Simulation summary

With PET-OMAD-S (machine-learned potential), we obtain for Ca4Pd2Au in R-3m a lowest optical phonon at the zone centre (negative if imaginary) of 54.72 cm⁻¹.

Calculations on Ta$_2$Co in I4/mcm, No. 140 with HSE06 hybrid DFT yield a density of states within about 0.2 eV of the Fermi level of 0.652 states/eV per atom.

With vdW-DF2, we obtain for AgInSe$_2$ in P4$_2$/m, No. 84 ([100] axis strained by +1%, remaining dimensions unchanged) a calculated band gap of 2.13 eV. As measured, unstrained AgInSe2 (chalcopyrite, I-42d) has a band gap of 1.24 eV.

Calculations on AgCuSnTe$_3$ in P2$_1$/m, No. 11 ([100] axis strained uniaxially by -0.8%) with GGA-PBEsol yield a volume of 25.1 Å³/atom.

With AM05, we obtain for Cd$_6$S$_2$SeTe$_3$ in Cm, No. 8 ((001) biaxial strain, ε = +1%) a hole mass (harmonic mean over directions) of 0.172 m_e, an energy relative to the unstrained cell of 0.999 meV/atom and a mean in-plane stress, positive in tension of 0.524 GPa.

Calculations on Li$_2$PbF$_6$ in P$\bar{3}$1m, No. 162 with BLYP yield a shear modulus (Hill average) of 27.34 GPa, a Young's modulus (Hill average) of 69.01 GPa, an elastic constant C11 of 80.21 GPa, an elastic constant C12 of 26.58 GPa and an elastic constant C13 of 35.16 GPa.

With GGA-PBEsol, we obtain for Co$_4$Ga in I4/m, No. 87 an elastic constant C44 of 119.1 GPa, a Poisson's ratio (Hill average) of 0.333, a longitudinal speed of sound in a polycrystal of 5.817 km/s, a transverse speed of sound in a polycrystal of 2.914 km/s and an elastic Debye temperature of 439.5 K.

Calculations on V$_3$PtB$_4$ in Pmmm, No. 47 ((001) biaxial strain, ε = +3%) with PBEsol+DMFT yield a largest lasting moment of a d shell in the paramagnet of 0.326 μB, a largest instantaneous moment of a d shell of 1.844 μB and a mass enhancement of the quasiparticles of 1.286.

Calculations on Ca4SnSiO8 in Cmmm with HSE06 hybrid DFT (remark: doubtful: two programs disagree under PBEsol) yield a calculated band gap of 5.34 eV.

With PET-OMAD-S+D3(BJ) (machine-learned potential), we obtain for TaNb$_3$P$_8$ in P1, No. 1 ((001) biaxial strain, ε = +3.6%) a volume of 15.7 Å³/atom.

With r²SCAN+SOC, we obtain for Sr6IrO in P-31m (+1.6% uniaxial strain along [0001], other dimensions held) a density of states within about 0.2 eV of the Fermi level of 0.647 states/eV per atom, an energy relative to the unstrained cell of 2.043 meV/atom and a uniaxial stress, positive in tension of 0.964 GPa.

Calculations on Cd$_4$HgTe$_2$Se$_3$ in Cm, No. 8 ((100) biaxial strain, ε = +3%) with BLYP+D3 (remark: doubtful: the gap is so narrow that the bands may be crossed or inverted) yield a calculated band gap of 0.03 eV.

Calculations on BaSb$_3$ in P2$_1$/c, No. 14 (under 6 GPa) with GGA-PBEsol yield a volume of 27.7 Å³/atom.

Calculations on PtAg in R$\bar{3}$m, No. 166 (+1% (0001) biaxial strain, out-of-plane dimension fixed) with DFT-LDA yield a density of states within about 0.2 eV of the Fermi level of 0.771 states/eV per atom and a mean Fermi velocity of 4.759 10⁵ m/s.

Calculations on MnFePtNi9 in P4mm (-1.2% biaxial strain in the (001) plane) with SevenNet-l3i5 (machine-learned potential) yield an energy relative to the unstrained cell of 2.423 meV/atom and a mean in-plane stress, positive in tension of -2.906 GPa.

With HSE06 hybrid DFT, we obtain for Ti$_3$Au in P4/mmm, No. 123 (using the Zr$_3$Au cell parameters) a calculated band gap of 0.00 eV. In experiments on unstrained Ti3Au (A15, Pm-3n), the band gap is 0 eV (a metal, no gap).

With TASK, we obtain for YWO$_4$ in Cmmm, No. 65 ((010) biaxial strain, ε = +1.5%) a calculated band gap of 0.00 eV.

With DFT-LDA, we obtain for Zn$_7$S$_2$Te$_5$ in R3m, No. 160 (remark: doubtful: it includes the strain energy of another functional's geometry) a formation energy of -0.33 eV/atom.

Calculations on ScRhPtSn in I$\bar{4}$m2, No. 119 ((110) biaxial strain, ε = +3%) with PET-OMAD-S (machine-learned potential) yield an energy relative to the unstrained cell of 25.48 meV/atom and a mean in-plane stress, positive in tension of 7.966 GPa.

Calculations on anti-ThCr2Si2-type Dy$_2$BiO$_2$ (under 5 GPa) with EV93 yield a net magnetic moment of 1.97 μB/atom.

Calculations on Ta$_4$Nb$_7$ in P$\bar{1}$, No. 2 (under 3 GPa) with r2SCAN meta-GGA yield a lattice constant a of 2.854 Å, a lattice constant b of 7.152 Å, a lattice constant c of 9.720 Å, a density of 11.68 g/cm³, a mean distance to the nearest neighbour of 2.824 Å and a shortest distance from Ta to its first shell of neighbours of 2.828 Å.

With DFT-LDA, we obtain for MoTa$_2$Se$_3$Te$_3$ in P3m1, No. 156 a density of states within about 0.2 eV of the Fermi level of 0.526 states/eV per atom.

Calculations on NaLu$_2$NbO$_6$ in R3, No. 146 (R3 ordering, 75% unlike pairs) with HSE06 hybrid DFT yield a volume of 13.1 Å³/atom.

With rev-vdW-DF2, we obtain for TiZrSnSe6 in P312 a formation energy of -0.88 eV/atom.